| crystal | symmetry | theory | volume-normalized absorption cross section of a small nanosphere in water (400–700 nm) [μm²/μm³] | volume-normalized absorption cross section of a small nanosphere in water (700–1350 nm) [μm²/μm³] |
|---|---|---|---|---|
| Ba<sub>2</sub>Pt<sub>6</sub>SnSb | C2/m | r²SCAN | 20 | 5.6 |
| La<sub>2</sub>Ni<sub>3</sub>PdSb<sub>4</sub> | P-4m2 | r²SCAN | 17 | 7.1 |
| HfZr<sub>2</sub>NiIr<sub>2</sub>Ga<sub>3</sub> | Amm2 | r²SCAN | 10 | 3.4 |
| Zr3Ru4P4 | Immm | r²SCAN | 11 | 4.9 |
| HfPd<sub>5</sub>Al | P4/mmm | r²SCAN | 8.2 | 3.2 |
| HfTa<sub>5</sub>C<sub>6</sub> | C2/m | r²SCAN | 28 | 4.4 |
| La<sub>2</sub>Pt<sub>7</sub> | R-3m | r²SCAN | 13 | 4.1 |
| LaPd<sub>3</sub>S<sub>4</sub> | Pm-3n | r²SCAN | 16 | 4.8 |
| Ba<sub>2</sub>Pd<sub>4</sub>AuGa<sub>3</sub> | P-4m2 | r²SCAN | 26 | 6.1 |
| ScPtGaSi | Amm2 | r²SCAN | 12 | 4.2 |
| Hf<sub>2</sub>GaC | R3m | r²SCAN | 16 | 6.7 |
| LaAu<sub>2</sub>In<sub>2</sub> | P4/nmm | r²SCAN | 21 | 6.1 |
| FePtAu2 | P4mm | r²SCAN | 16 | 4.3 |
| Sc<sub>2</sub>Zn<sub>2</sub>Ga | P4/mbm | r²SCAN | 18 | 5.4 |
| Ti<sub>10</sub>Si<sub>3</sub>Sb<sub>3</sub> | P-62m | r²SCAN | 17 | 4.8 |
| Ca<sub>5</sub>ZnIn<sub>4</sub> | P4/mmm | r²SCAN | 25 | 6.3 |
| CuMnS<sub>2</sub> | P-4m2 | r²SCAN | 7.2 | 30 |
| TaNiAu | C2/m | r²SCAN | 9.4 | 4.2 |
| ThCr2Si2-type SrCo<sub>2</sub>P<sub>2</sub> | - | r²SCAN | 25 | 9.8 |
| MnFeNi6 | P4/mmm | r²SCAN | 11 | 4.3 |
| RhAuSb4 | P21/c | r²SCAN | 9.8 | 2.5 |
| Pd3Sn2 | Ibam | r²SCAN | 18 | 4.2 |
| Y2Pd3P | Fmmm | r²SCAN | 21 | 5.1 |
| Mg<sub>2</sub>Zn | I4/mcm | r²SCAN | 7.1 | 1.6 |
| Ti3Ni3Pd | P63/m | r²SCAN | 9.8 | 4.0 |
| HfRuP | P-62m | r²SCAN | 10 | 4.6 |
| Ca2Pt5Au5 | Pmmm | r²SCAN | 17 | 4.4 |
| Mg<sub>2</sub>TiRh<sub>2</sub> | Cmmm | r²SCAN | 16 | 4.1 |
| Hf<sub>2</sub>Ir<sub>5</sub>Sn | Pbam | r²SCAN | 7.6 | 3.0 |
| ZrPdIn2 | Cmcm | r²SCAN | 15 | 5.0 |
| CuAu6Ga | I4/mmm | r²SCAN | 27 | 1.5 |
| NiPd3 | Pm-3m | r²SCAN | 15 | 2.9 |